- amorphous In-Ga-Zn oxide (In:Ga:Zn = 3:1:1), O atom (neighbours In at 2.06 Å (which has 6 O), In at 2.15 Å (5 O), In at 2.19 Å (5 O)), defect-free, quenched sample 2, 1 eV broadening, energy scale calibrated to ZnO's measured peak: r2SCAN with a full core hole (remark: not checked against measurements; a learned potential made the glass) O K-edge XAS peak cross-section (1st of 3 peaks) 1.10 Mb, O K-edge absorption cross section at the 2nd of 3 peaks 0.84 Mb, O K-edge XAS peak height (absolute cross section, 3rd of 3 peaks) 0.49 Mb